Relaxed structures from a DFT study of the ligand transfer F* + HCl → Cl* + HF, which hands Cl to a top Zr atom (originally bonded to 6 F) on β-ZrF4(100)

They can include metastable forms and reference structures, such as a clean host or a free molecule. Learned potentials proposed many of the starting structures, and made any amorphous part.

A slab (ClF128HZr32), relaxed in r2SCAN+rVV10 with the first 54 atoms held:
162
Lattice="12.5928 0 0 3.1541 12.1914 0 0 0 30" pbc="T T F"
F 8.293 0.229 6.014
F 3.203 1.425 6
F 3.574 6.325 6.014
F 11.076 7.521 6
F 10.513 4.226 6.604
F 6.764 6.041 6.618
F 5.794 10.322 6.604
F 14.638 12.137 6.618
F 1.495 4.386 6.896
F 9.369 10.482 6.896
F 5.878 0.895 7.079
F 13.751 6.991 7.079
F 4.005 3.724 7.285
F 11.879 9.819 7.285
Zr 4.113 1.719 7.613
Zr 2.83 5.574 7.57
Zr 11.987 7.815 7.613
Zr 10.704 11.67 7.57
F 10.845 2.102 8.087
F 6.126 8.197 8.088
F 8.74 5.354 8.188
F 4.021 11.45 8.188
F 11.486 5.972 8.32
F 6.767 12.068 8.32
F 4.787 5.819 8.4
F 12.66 11.915 8.4
Zr 11.532 0.152 8.48
Zr 10.416 4.125 8.471
Zr 6.812 6.248 8.48
Zr 5.697 10.221 8.471
F 7.436 0.999 9.049
F 2.662 2.151 9
F 2.717 7.094 9.049
F 10.536 8.247 9.001
F 0.376 1.393 9.327
F 5.309 2.244 9.284
F 8.855 3.015 9.265
F 12.305 3.808 9.312
F 6.688 4.335 9.289
F 8.249 7.488 9.327
F 13.182 8.34 9.285
F 4.135 9.111 9.265
F 7.586 9.904 9.312
F 14.561 10.431 9.289
F 2.225 4.56 9.396
F 10.1 10.656 9.396
F 10.72 0.757 10.428
Zr 7.088 2.545 10.386
Zr 1.327 2.974 10.4
F 10.132 5.055 10.414
F 6.001 6.853 10.428
Zr 2.369 8.641 10.386
Zr 9.201 9.069 10.4
F 5.413 11.15 10.414
F 6.208 0.954 11.437
F 1.833 1.197 11.444
F 9.705 7.28 11.45
F 8.637 1.645 11.509
F 3.092 3.343 11.5
F 5.621 3.478 11.547
F 8.028 4.048 11.481
F 13.399 4.651 11.539
F 14.08 7.06 11.451
F 3.922 7.732 11.48
F 10.964 9.431 11.492
F 3.312 10.139 11.465
F 8.667 10.737 11.536
F 12.275 2.465 11.551
F 7.567 8.55 11.564
F 13.492 9.583 11.551
F 12.212 0.091 12.338
Zr 4.662 11.488 12.34
Zr 10.609 1.464 12.365
F 10.289 3.487 12.387
Zr 9.386 5.388 12.35
F 7.497 6.186 12.38
Zr 5.887 7.562 12.366
F 5.577 9.585 12.377
F 5.102 5.684 12.751
F 11.391 5.683 12.781
F 6.67 11.784 12.763
F 12.96 11.796 12.778
F 2.701 5.193 13.127
F 10.559 11.266 13.122
F 4.614 1.792 13.156
Zr 4.302 3.822 13.17
Zr 13.407 5.994 13.169
F 12.478 7.884 13.167
Zr 12.176 9.91 13.171
Zr 8.678 12.079 13.152
F 1.512 0.667 13.95
F 6.925 1.255 13.952
F 9.333 1.823 14.036
F 11.824 1.854 14.034
F 6.239 3.642 14.05
F 13.1 4.059 14.013
F 9.383 6.742 13.966
F 2.171 7.361 13.992
F 4.567 7.889 13.957
F 10.525 8.923 14.033
F 8.363 10.142 14.037
F 3.917 10.443 14.018
F 2.679 2.858 14.06
F 8.672 4.314 14.087
F 7.086 7.969 14.075
F 14.106 9.759 14.057
F 4.866 0.186 15.084
Zr 0.973 2.321 15.126
Zr 7.797 2.705 15.118
F 4.181 4.626 15.107
F 12.733 6.282 15.13
Zr 8.852 8.404 15.132
Zr 3.112 8.842 15.13
F 12.015 10.662 15.097
F 4.9 9.241 16.093
F 0.211 0.702 16.218
F 8.228 0.905 16.195
F 2.598 1.476 16.222
F 6.064 2.178 16.205
F 8.083 6.763 16.186
F 3.49 7.044 16.185
F 10.502 7.519 16.24
F 13.924 8.364 16.221
F 12.072 3.086 16.3
F 1.85 3.909 16.269
F 9.757 9.963 16.257
F 9.448 3.085 16.427
F 7.292 4.262 16.436
F 7.451 9.132 16.482
F 2.718 10.362 16.496
Zr 4.474 1.102 17.048
Zr 3.331 5.137 17.045
Zr 12.402 7.266 17.062
Zr 11.218 11.216 17.053
F 6.707 11.458 17.14
F 13.282 11.579 17.132
F 5.369 5.753 17.221
F 4.108 3.203 17.308
F 11.574 5.361 17.316
F 14.111 6.105 17.434
F 11.928 9.284 17.404
F 9.344 12.13 17.405
Zr 7.291 5.744 17.864
Zr 5.983 9.584 17.95
Zr 15.184 11.898 17.913
F 10.947 1.501 18.04
Zr 10.761 3.591 17.952
F 9.233 5.172 18.054
F 4.46 11.041 18.18
F 7.047 7.632 18.469
F 4.584 8.441 18.578
F 4.32 1.14 18.913
F 0.703 1.194 18.876
H 13.001 2.204 18.946
F 12.574 3.382 18.886
F 3.446 5.165 18.915
F 12.245 7.254 18.938
F 11.331 11.41 18.914
F 6.886 4.79 19.43
F 6.875 10.121 19.519
F 9.945 3.311 19.626
Cl 14.496 10.915 19.908

A slab (ClF128HZr32), relaxed in r2SCAN+rVV10 with the first 54 atoms held:
162
Lattice="12.5928 0 0 3.1541 12.1914 0 0 0 30" pbc="T T F"
F 8.293 0.229 6.014
F 3.203 1.425 6
F 3.574 6.325 6.014
F 11.076 7.521 6
F 10.513 4.226 6.604
F 6.764 6.041 6.618
F 5.794 10.322 6.604
F 14.638 12.137 6.618
F 1.495 4.386 6.896
F 9.369 10.482 6.896
F 5.878 0.895 7.079
F 13.751 6.991 7.079
F 4.005 3.724 7.285
F 11.879 9.819 7.285
Zr 4.113 1.719 7.613
Zr 2.83 5.574 7.57
Zr 11.987 7.815 7.613
Zr 10.704 11.67 7.57
F 10.845 2.102 8.087
F 6.126 8.197 8.088
F 8.74 5.354 8.188
F 4.021 11.45 8.188
F 11.486 5.972 8.32
F 6.767 12.068 8.32
F 4.787 5.819 8.4
F 12.66 11.915 8.4
Zr 11.532 0.152 8.48
Zr 10.416 4.125 8.471
Zr 6.812 6.248 8.48
Zr 5.697 10.221 8.471
F 7.436 0.999 9.049
F 2.662 2.151 9
F 2.717 7.094 9.049
F 10.536 8.247 9.001
F 0.376 1.393 9.327
F 5.309 2.244 9.284
F 8.855 3.015 9.265
F 12.305 3.808 9.312
F 6.688 4.335 9.289
F 8.249 7.488 9.327
F 13.182 8.34 9.285
F 4.135 9.111 9.265
F 7.586 9.904 9.312
F 14.561 10.431 9.289
F 2.225 4.56 9.396
F 10.1 10.656 9.396
F 10.72 0.757 10.428
Zr 7.088 2.545 10.386
Zr 1.327 2.974 10.4
F 10.132 5.055 10.414
F 6.001 6.853 10.428
Zr 2.369 8.641 10.386
Zr 9.201 9.069 10.4
F 5.413 11.15 10.414
F 6.203 0.958 11.449
F 1.834 1.195 11.449
F 14.087 7.044 11.434
F 9.702 7.286 11.447
F 8.637 1.643 11.488
F 3.098 3.348 11.492
F 8.027 4.056 11.458
F 13.401 4.638 11.549
F 3.922 7.739 11.487
F 10.96 9.43 11.499
F 3.311 10.152 11.459
F 8.661 10.746 11.529
F 12.281 2.461 11.566
F 5.622 3.47 11.56
F 7.56 8.558 11.561
F 13.502 9.573 11.56
Zr 9.381 5.389 12.343
Zr 4.659 11.487 12.347
F 12.208 0.098 12.363
Zr 10.607 1.463 12.365
F 10.287 3.484 12.39
F 7.494 6.195 12.367
Zr 5.886 7.562 12.368
F 5.571 9.587 12.39
F 12.963 11.781 12.741
F 5.095 5.681 12.759
F 11.389 5.681 12.767
F 6.665 11.782 12.785
F 12.473 7.884 13.127
F 10.56 11.262 13.107
F 4.608 1.785 13.189
Zr 4.299 3.815 13.176
F 2.695 5.19 13.151
Zr 13.403 5.998 13.154
Zr 12.177 9.915 13.178
Zr 8.682 12.074 13.151
F 1.488 0.659 13.964
F 6.912 1.228 13.986
F 9.29 1.775 13.975
F 2.634 2.854 14.014
F 8.612 4.333 14.018
F 9.389 6.754 13.961
F 2.178 7.38 13.96
F 4.573 7.887 13.973
F 8.379 10.128 14.022
F 3.888 10.429 14.02
F 11.799 1.863 14.089
F 6.233 3.638 14.064
F 13.065 4.069 14.053
F 7.087 7.966 14.073
F 10.562 8.932 14.082
F 14.077 9.755 14.095
F 4.873 0.154 15.107
Zr 0.965 2.327 15.137
Zr 7.818 2.712 15.117
F 4.181 4.576 15.122
F 12.734 6.319 15.089
Zr 8.852 8.397 15.137
Zr 3.1 8.825 15.138
F 12.018 10.744 15.098
F 9.609 3.187 16.067
F 4.882 9.253 16.105
F 2.654 1.476 16.162
F 6.044 2.188 16.187
F 8.057 6.748 16.188
F 3.506 7.014 16.182
F 13.945 8.309 16.237
F 0.286 0.686 16.272
F 8.245 0.958 16.255
F 1.896 3.892 16.255
F 10.454 7.554 16.259
F 9.743 10.015 16.256
F 12.175 3.045 16.488
F 7.391 4.202 16.532
F 7.454 9.129 16.471
F 2.681 10.349 16.519
Zr 4.488 1.087 17.015
Zr 12.369 7.213 17.044
Zr 3.35 5.123 17.06
F 11.475 5.349 17.102
Zr 11.221 11.224 17.06
F 6.7 11.436 17.111
F 5.4 5.697 17.219
F 13.282 11.649 17.218
F 11.952 9.278 17.337
F 4.116 3.17 17.368
F 14.091 6.054 17.423
F 9.345 12.172 17.47
Zr 10.635 3.576 17.912
Zr 7.324 5.73 17.911
Zr 5.996 9.555 17.941
Zr 15.207 11.878 17.932
F 11.192 1.523 18.233
F 9.28 5.314 18.201
F 4.47 11.022 18.211
F 7.05 7.646 18.461
F 8.999 2.844 18.602
F 4.585 8.425 18.569
F 4.082 1.054 18.894
F 3.448 5.169 18.93
F 12.164 7.188 18.908
F 11.304 11.288 18.932
H 2.372 1.052 19.361
Cl 1.149 1.518 19.405
F 11.652 3.919 19.466
F 6.829 4.923 19.529
F 6.842 10.162 19.515
F 14.695 11.135 19.576
